Calculated properties

## rhombohedral SrPbS2 (R-3m)
r2SCAN results
density ρ: 5.46 g cm⁻³
signed distance to the hull of all other phases (positive above): 24 meV atom⁻¹

## Be2P2Se6 (R-3)
r²SCAN+rVV10 results
density ρ: 4.41 g cm⁻³
signed distance to the hull of all other phases (positive above): 110 meV atom⁻¹
crystal binding energy relative to isolated atoms: 3.41 eV atom⁻¹